- WMoSe3Te, sheet, uniaxial ΔL/L0 = -0.75% along the in-plane direction orthogonal to a shortest lattice vector: DFT-PBEsol orientationally averaged effective hole mass (harmonic average) 0.582 m_0, strain energy 0.655 meV/atom, uniaxial stress (tension positive) -0.850 N/m
- In2Al3BN6 in P3m1, on the lattice of Ga2Al3BN6: DFT-PBE orientationally averaged effective hole mass (harmonic average) 0.941 m_0